Computed values

1. LiAgPbSnS2Se2 [P1]: SevenNet-0 (machine-learned potential) bulk modulus K 19 GPa